DFT results

Sc2MgCo5B2 in P4/mbm was studied in r²SCAN, where its nearest-neighbour bond length d(Co–B) equals 2.03 Å, its nearest-neighbour bond length d(Sc–B) equals 2.55 Å and its nearest-neighbour bond length d(Mg–Co) equals 2.59 Å.
Within r²SCAN, Ni6IrPt in P4/mmm is found to have a nearest-neighbour bond length d(Ni–Ir) of 2.54 Å, a shortest Ni–Ni bond length of 2.54 Å and a nearest-neighbour bond length d(Ni–Pt) of 2.55 Å.